* inverse spinel Al2NiO4 (Imma): r2SCAN+U B0 208 GPa
* Ca2Ru3Ir2B4 (Fmmm): r2SCAN B0 177 GPa
* tetragonal MgO4SnZn (P4_122): r2SCAN B0 156 GPa
* tetragonal Ca5Si3 (I4/mcm): r2SCAN B0 43 GPa